When a Hf$_3$Si$_2$/Si(111) stack, with As segregation is calculated with r²SCAN with HSE06 band edges (remark: this method failed its lab check), the electron barrier is 0.28 eV and the hole barrier is 0.84 eV.
When HfSi on InP(001) is calculated with r²SCAN with HSE06 band edges (remark: this method failed a lab check: a barrier's change between two contacts on one III–V crystal; this method failed a lab check: a barrier's change between two nitrides or other such compounds on Si or Ge), the electron barrier is 0.14 eV and the hole barrier is 1.20 eV.
When a PtSn(10$\bar{1}$0) contact to Sb$_2$S$_3$(100) is calculated with r²SCAN+rVV10 with HSE06 band edges (remark: this method failed a lab check: a barrier's change between two metals on one substrate), the electron barrier is 0.39 eV and the hole barrier is 1.39 eV.
When P4/mbm Hf3Ge2(100) on I4/mmm Ca4As2O(001) is calculated with r²SCAN+rVV10 with HSE06 band edges (remark: this method failed a lab check: a barrier's change between two metals on one substrate), the electron barrier is 0.35 eV and the hole barrier is 1.51 eV.